Crystal, Functional, Remark, ΔE_ads from the free atom (negative = exothermic) [eV]
adsorbed Co monomer on a pseudomorphic Rh double layer on Ir(111), r²SCAN+rVV10, this method missed its lab check on metal adatoms; the program warned about an electronic state; the slab's magnetism may be an artefact; the added element's arrangement is assumed, -3.973